First-principles data

Task: estimate the LAK on r²SCAN geometries result for O-substituted InN (P63mc, N-site dopant fraction 1.39%, dopant density 4.5×10²⁰ cm⁻³) (periodic neutral impurities, r2SCAN lattice of the undoped host, spin-orbit coupling neglected) (remark: the same calculation in HSE06 missed its lab check).
Answer: optical band gap widening of the undoped host with the same number of electrons in the rigid-band model 1.280 eV, optical mass for the same number of electrons added to the frozen bands of the undoped host 0.325 m₀ and unscreened intraband plasma energy ħω_p of the dopant-free host with the Fermi level rigidly shifted to the same electron density 1.37 eV

Q: What does ωB97M-V/SMD//B3LYP-D4 give for transition state 2 of the aqueous-phase Si(OH)3-OSi(OH)3 + H3PO4 reaction (Si–O scission, cluster model of SiO2) (6 further explicit waters, etchant at 1 mol/L, associative path; at this point: Si-O breaks and H transfer)?
A: The Wiberg bond index (WBI) for the Si-O bond to the departing group is 0.38, the partial charge on the central Si from IAO population analysis is 1.87 e and the IAO partial charge of the leaving oxygen atom is -0.93 e.

Q: What does r²SCAN+rVV10 with HSE06 band edges + a polaron self-interaction correction give for Ag on Al's site in Al4Sb3As in P-43m (an ordered alloy, with the pure elements as reservoirs) (remark: not checked against measurements)?
A: The formation energy for EF in the middle of the band gap is 2.01 eV and the energetically most favorable charge state, Fermi level halfway between VBM and CBM is -1 e.

Q: What does DFT-r2SCAN give for V_O with 2 N substituting for 2 adjacent O, near the amorphous HfO2/amorphous SiO2 interface (0.3 Å deep in a-HfO2, measured from interface 1) (remark: one site in one model; involves a charge at which two N have bonded as N2 or its anion; the defect moves or rebonds away from this site; an unsure charge correction; the same calculation in HSE06 missed its lab check)?
A: The Et − Ev (+6/+5), a-HfO2 is 0.39 eV and the Et − Ev (+5/+4), a-HfO2 is 1.02 eV.

Q: What does r²SCAN ΔSCF give for an O atom (neighbours Ga at 1.87 Å (which has 4 O), Ga at 1.87 Å (4 O), Zn at 1.97 Å (4 O); 2.53 Å from the defect) at an O vacancy (charge 0; the missing O was bonded to 2 Ga and 1 Zn; nearest metals Ga at 1.4 Å, Ga at 1.6 Å, Zn at 2.3 Å, Ga at 2.8 Å and Ga at 3.2 Å) in amorphous gallium zinc oxide with an atomic Ga:Zn ratio of 5:1 (remark: not checked against measurements; a learned potential made the glass)?
A: The O 1s binding energy relative to the average for oxygen in the defect-free film is 0.38 eV.

Q: What does HSE06-D3(BJ) on r²SCAN+rVV10 geometries give for one NO molecule on free-standing monolayer 1H-MoS2 with a vacancy of one Mo and all its six S neighbours (remark: r2SCAN+rVV10 missed its lab check on the few such cases measured; the empty opening is metastable; one such state, which may not be the lowest)?
A: The ΔE for dissociative chemisorption from the free gas is -8.17 eV.

Task: estimate the r²SCAN+rVV10 result for the reaction H* + H* → H2(g) (recombinative desorption) at two bonded surface atoms (Ga-H and N-H) on otherwise clean (10-10) surface of GaN subjected to −1.5% strain in the surface plane (1.28 nm² surface cell).
Answer: net charge of the reacting Ga atom from Bader analysis of the transition state 1.65 e and net charge of the reacting N atom from Bader analysis of the transition state -1.61 e

Q: What does rev-vdW-DF2 give for Si2H6 adsorbed on Ru(10-15) with an Si precoverage of 5.9 nm⁻² (surface cell area 1.35 nm²) (remark: an adsorbate has partly split; an adsorbed state may be short-lived; it may split as it lands)?
A: The Bader charge on the adsorbate (net) is 0.31 e, the work function shift upon adsorption is -0.03 eV and the highest unscaled harmonic adsorbate frequency ω_max is 2119 cm^-1.

Q: What does DFT-HSE06 give for ZrO2:Ca,Mo (6.25 and 6.25 cat%, respectively) in the monoclinic P21/c phase (stress-free, Zr28Ca2Mo2O64 SQS supercell, one configuration) (remark: not checked against measurements)?
A: The shortest pseudocubic lattice parameter is 5.153 Å, the bpc (apc ≤ bpc ≤ cpc) is 5.194 Å and the longest pseudocubic axis is 5.341 Å.

Q: What does DFT-r2SCAN give for carborundum (SiC) in P63mc (wurtzite phase, under uniaxial tensile stress in the [2-1-10] direction)?
A: The length of the most stretched Si–C bond at 12.5% tensile strain is 2.004 Å, the length of the most stretched Si–C bond at 15% tensile strain is 2.031 Å, the length of the most stretched Si–C bond at 17.5% tensile strain is 2.060 Å, the length of the most stretched Si–C bond at 20% tensile strain is 2.089 Å, the length of the most stretched Si–C bond at 22.5% tensile strain is 2.118 Å and the length of the most stretched Si–C bond at 25% tensile strain is 2.147 Å.

Task: estimate the r²SCAN+rVV10 result for the band of the antisymmetric Si-O stretch of O bonded to two Si (one mode per cell) at the reacting site before the step O-SiMe3* + GaMe3 → O-GaMe2* + SiMe4 (earlier: SiMe3(NMe2) binds at O-H and loses NMe2 as HNMe2) on α-cristobalite SiO2(101) with 4.9 single silanols per nm² (1.6 nm² cell).
Answer: average bond length for the stretching mode 1.626 Å and Cartesian interatomic force constant along the bond 25.6 eV/Å²

Q: What does DD-PBE0 on HSE06 geometries give for In on P's site in zinc-blende InP in F-43m (charge 0, spin 1, about C3v symmetry, nucleus: P with 4 In at 2.53 to 2.56 Å, 4.34 Å from the atom with the most spin, mean of 3 alike) (remark: the isotropic part lacks core polarization)?
A: The A_iso(³¹P) is 11.2 MHz and the ³¹P anisotropic hyperfine coupling constant b (A∥ = a + 2b) is 5.65 MHz.

Task: estimate the r²SCAN+rVV10//rev-vdW-DF2 result for the reaction SiH3Cl* → SiH3* + Cl* on Si-terminated NbSi2(10-12) precovered with 9.1 Cl per nm² (surface cell area 1.53 nm²) (remark: the same calculation in rev-vdW-DF2 missed its lab check on clean surfaces' barriers; the layer has a lower arrangement that the search missed; the barrier may be too high, as the path starts above the reactants' lowest state; the surface itself rearranges; counts from the reactant's rearranged layer; the top may be too high, as its layer is in a higher form than the reactant's; the search may have missed a lower arrangement of the layer; may include a further rebuilding of the surface).
Answer: transition-state energy referenced to the vapour-phase reactant 2.62 eV

Q: What does DFT-r2SCAN give for an In atom (bonded to 6 O and 1 H; to 6 O without the defect; 2.43 Å from the defect) at an O vacancy holding two H (charge 0; as two H on metals; the missing O was bonded to 2 In and 1 Ga; nearest metals Ga at 2.0 Å, In at 2.0 Å, In at 2.2 Å, Ga at 3.2 Å and Ga at 3.4 Å) in non-crystalline In–Ga–Zn oxide with [In]:[Ga]:[Zn] = 3:2:1 (remark: such values missed their lab check, which had only other elements; a learned potential made the glass)?
A: The ¹¹⁵In quadrupole coupling C_Q (eQV_zz/h) is -275 MHz and the asymmetry parameter of the nuclear quadrupole interaction is 0.85.

Q: What does PBEsol on rescaled r²SCAN geometries give for a freestanding (100) thin film (t = 2.9 nm) of gold dialuminide (AuAl2) in Fm-3m (thickness 19 atomic layers, two Al-terminated surfaces, T = 300 K, I ∥ [011]) (remark: not checked against measurements)?
A: The Sharvin conductance per unit width with EF shifted by -0.2 eV is 27.2 G₀/nm, the Sharvin conductance per unit width with EF shifted by -0.1 eV is 27.1 G₀/nm, the Sharvin conductance per unit width with EF shifted by +0.1 eV is 27.6 G₀/nm and the Sharvin conductance per unit width with EF shifted by +0.2 eV is 24.3 G₀/nm.

Q: What does PBEsol on r²SCAN geometries give for Au migration by the vacancy mechanism in TaN in P-62m (on Ta's site, paired with a vacancy of Ta) (remark: the same calculation in r2SCAN missed its lab check; may not be converged with the cell's size)?
A: The diffusion activation energy at constant vacancy concentration is 3.84 eV.

Task: estimate the rev-vdW-DF2 result for the reaction Mo(CH2CHCH2)Cp(CO)2* → MoCp(CO)2* + CH2CHCH2* on Mo(110) precovered with 9.1 NH per nm² (1.75 nm² cell) (remark: this method missed its lab check on clean surfaces' barriers; the layer has a lower arrangement that the search missed; the layer rearranges into a higher form than its reference, and a lower one may exist; the barrier may be far too high, as the top wasn't joined to the reactant; no saddle, as the path falls straight to the products).
Answer: Ea along the proposed path (from the adsorbed reactant) 0.26 eV and E_max(proposed path) − E(gas-phase reactant) -2.77 eV

Task: estimate the PBE0-D3(BJ)//ωB97X-D3(BJ) result for the gas-phase protolysis MoH2Cp2 + HN(CH3)2 → MoH(N(CH3)2)Cp2 + H2 (remark: the same calculation in ωB97M-V missed its lab check on transition metals' reaction enthalpies).
Answer: reaction enthalpy ΔHr (298 K) 56.3 kJ/mol

Q: What does DFT-r2SCAN give for Al on Y's site next to Al on Y's site in cubic Y2O3 in Ia-3 (charge 0, C1 symmetry, local vibrational mode: the 2nd highest of 3, mainly a stretch of O-Al) (remark: its lab check passed, but had no case like this; the structure may be metastable in r2SCAN; may lie within the host's longitudinal optical band)?
A: The ω_harm is 648 cm^-1 and the harmonic frequency ω with an O atom 1.83 Å away from the defect's Al labeled as ¹⁸O instead of ¹⁶O is 632 cm^-1.

Q: What does DFT-HSE06 give for a Sr dopant on a Li site (Sr_Li) in ferroelectric lithium metatantalate?
A: The nearest-neighbour distance dNN of Sr (neighbour: O), charge +1 is 2.27 Å, the off-center displacement of Sr (charge state +1) is 0.48 Å, the nearest-neighbour distance dNN of Sr (neighbour: O), charge 0 is 2.27 Å and the off-center displacement of Sr (charge state 0) is 0.51 Å.

Task: estimate the RPBE on r²SCAN+rVV10 geometries result for one V atom on free-standing monolayer 1H-MoS2 with Re in place of one Mo (remark: not checked against measurements; a trap on the path costs more to leave; assumes that the spin changes freely).
Answer: Eb for penetration through the sheet, from the landing site 1.22 eV

Task: estimate the PBE0-D3(BJ) on r²SCAN+rVV10 geometries result for the reaction Al-O + H2S → Al-SH + H-O of one molecule with one Al-O bond in LaAlO3 in non-crystalline form (at one 1.73 Å bond of the attacked AlO4 unit, selected for low transition-state energy, the leaving O bound to 2 Al and 1 La at 114° and 138° from the bond) (remark: barely checked against measurements; a learned potential made the glass; other bonds change too; probably about 0.2 eV too low, to judge by coupled cluster on molecules; the search is unsure in glasses with a metal; the attacked bond doesn't fully break; includes a lasting rearrangement of the glass).
Answer: energy of the transition state with respect to the separated reactants (free molecule and glass) 0.83 eV

Q: What does ωB97M-V//ωB97X-D3(BJ) give for AsCl(NiPr2)⁺ formation from gaseous AsCl2(NiPr2)⁺ by neutral loss of Cl (remark: not checked against measurements; the ion is at best metastable)?
A: The reaction energy for dissociation at 0 K is 1.91 eV.

Task: estimate the transition-state theory on HSE06-D3(BJ)//r²SCAN+rVV10 with a ωB97M-V cluster correction result for the reaction Br* + H* → HBr(g) (recombinative desorption) at the two atoms of one dimer (Ge-Br and Sn-H) on otherwise Cl-terminated Ge(001)-(2×1) (2.56 nm² surface cell) (remark: r2SCAN+rVV10 missed its lab check on barriers; the products lie above the transition state).
Answer: log10 k (k in s⁻¹) at 300 °C -1.1, log10 k (k in s⁻¹) at 400 °C 1.0 and log10 k (k in s⁻¹) at 500 °C 2.6

Task: estimate the HSE06 on r²SCAN geometries result for an O atom (neighbours Ga at 1.86 Å (which has 4 O), Zn at 1.91 Å (4 O), Zn at 1.91 Å (4 O); 2.39 Å from the defect) at an O vacancy holding one H (charge +1; as H on metal; the missing O was bonded to 2 Ga and 2 Zn; nearest metals Zn at 1.9 Å, Ga at 1.9 Å, Zn at 2.4 Å, Ga at 2.4 Å and Zn at 3.4 Å) in amorphous gallium zinc oxide with an atomic Ga:Zn ratio of 2:1 (remark: such values missed their lab check; a learned potential made the glass).
Answer: C_Q (e²qQ/h) of ¹⁷O 5.91 MHz and asymmetry parameter of the nuclear quadrupole interaction 0.25

Task: estimate the r²SCAN+rVV10 with HSE06 band edges result for Co on Mg's site in MgZnSe2 in P-4m2 (an ordered alloy) (remark: such peaks were too low in GaN; this method missed its lab check on levels).
Answer: luminescence band maximum for radiative capture of an electron by the defect with charge +1 2.43 eV

Task: estimate the PBEsol on r²SCAN+rVV10 geometries result for a ferroelectric Pca2_1 Hf0.5Zr0.5O2(001) film sandwiched between Mo(110) electrodes under short-circuit conditions (8 cation planes thick, ordered alloy, bcc Mo strained to fit the film, abrupt single-domain model, polarization counted from cubic fluorite, with 1/2 H added for each outermost cation at its top interface, at the top electrode) (remark: the same calculation in r2SCAN+rVV10 missed its lab check; includes any change in the interface's bonding).
Answer: change in electron barrier height on polarisation reversal (pointing away from the electrode minus towards it) -0.40 eV

Task: estimate the r²SCAN+rVV10//rev-vdW-DF2 result for the surface reaction Ir(CH2CHCH2)3(ads) → Ir(CH2CHCH2)2(ads) + CH2CHCH2(ads) on Ir(111) at an initial CH2CHCH2 coverage of 1.9 nm⁻² (surface cell area 1.61 nm²) (remark: the same calculation in rev-vdW-DF2 missed its lab check on clean surfaces' barriers; any barrier to entering the layer is left out).
Answer: transition-state energy referenced to the vapour-phase reactant -0.76 eV

Q: What does PBEsol ΔSCF on r²SCAN+rVV10 geometries give for an F atom (bonded to Hf; accepting an H bond from O; one of 2 alike) of intact adsorbed HfF4 on amorphous Si2N2O with 1.7 NH2, 3.4 OH and 3.4 NH per nm² (coverage 0.85 per nm²) (remark: not checked against measurements; one small patch, and a learned potential made the glass; the surface is metastable, as it has a lower form)?
A: The F 1s XPS chemical shift referenced to the F atom bonded to Hf in the free HfF4 molecule is -2.82 eV.

Task: estimate the HSE06 on r²SCAN+rVV10 geometries result for a slab model of the tetragonal HfO2 (001) surface (P42/nmc, free-standing, 6 cation layers) (hkl in the 3.6 × 3.6 × 5.2 Å cell setting, NH-for-O substitution at 1 per 25 Å² on each face) (remark: not checked against measurements; the bare film is only metastable; it may have no barrier to the lower form; sensitive to the arrangement of H; only metastable).
Answer: change in ionization potential relative to the bare film (from the bulk VBM, averaged over both surfaces) -1.03 eV

Task: estimate the transition-state theory with Eckart tunneling on PW6B95-D3(BJ)//ωB97X-D3(BJ) result for the gas-phase reaction Rh(NH2)F5 + NH3 → Rh(NH2)2F4 + HF (remark: the same calculation in ωB97M-V missed its lab check on rates; spin-contaminated; needs a change of spin, so may be far slower; another path, which needs no crossing of spins, may set the rate; overstated, as the saddle lies below the reactants).
Answer: log10 of the high-pressure-limit rate constant (cm³ molecule⁻¹ s⁻¹) at 100 °C on the quartet surface -10.3, log10 of the high-pressure-limit rate constant (cm³ molecule⁻¹ s⁻¹) at 200 °C on the quartet surface -10.7, log10 of the high-pressure-limit rate constant (cm³ molecule⁻¹ s⁻¹) at 300 °C on the quartet surface -10.9 and log10 of the high-pressure-limit rate constant (cm³ molecule⁻¹ s⁻¹) at 400 °C on the quartet surface -11.0

Task: estimate the ωB97M-V/SMD//B3LYP-D4 result for the aqueous cleavage of the Si-O bond of SiF3-OHf(OH)3 (a cluster model of a silicate of Hf) by water (3 further explicit waters, in pure water, an alternative to the lowest path found, associative path) (remark: this method missed its lab check; the metal has fewer neighbors than in many solids, so may react far more easily than its film; the metal may hold too few waters; forms with a further bridge, which can be much lower, were left out).
Answer: activation free energy at 25 °C (largest rise from the reactants or any earlier minimum) 48.5 kJ/mol